First-principles data

We ran r2SCAN+U on the (010) surface of VB2O4 [C2/c, no. 15] (VO2 termination above 2 B) and found that its computed energy gap at the surface is 2.37 eV.

We ran DFT-r2SCAN on the (101) surface of LaPS [Pnma] (ending in La over LaS) and found that its computed energy gap at the surface is 0.49 eV.

We ran DFT-r2SCAN on the (010) surface of beta-AlF3 (half a plane of Al termination above F) and found that its computed energy gap at the surface is 7.80 eV.

We ran DFT-r2SCAN on the (10-2) surface of BeNa2GeO4 [P21/c, no. 14] (Na termination above O) and found that its computed energy gap at the surface is 4.49 eV.

We ran DFT-r2SCAN on the (116) surface of Sr2NdCu2NbO8 [I4/mcm] (ending in half a plane of O over 2 O) (remark: 4f levels left out) and found that its computed energy gap at the surface is 0.20 eV.

When the (01-11) surface of Al2ScF9 [P-3m1, no. 164] (half a plane of F termination above F and ScAl2F6) is calculated with DFT-r2SCAN, the computed energy gap at the surface is 4.67 eV.

We ran r2SCAN+rVV10 on the (110) surface of PbPo [Fm-3m, no. 225] (PbPo termination above PbPo) and found that its computed energy gap at the surface is 0.57 eV.

When the (100) surface of CsP7 [Pbcm, no. 57] (P termination above 2 P) is calculated with r2SCAN+rVV10, the computed energy gap at the surface is 1.40 eV.